Calculated properties

Formula, Functional, Remark, Em(Zn_Rh–V_Rh) along [11̄0] [eV], Em(Zn_Rh–V_Rh) along [112̄] [eV]
Zn diffusion along the Σ3 (111)[1-10] symmetric tilt grain boundary in fcc Rh, DFT (PBEsol), the same calculation in r2SCAN missed its lab check, 1.70, 1.70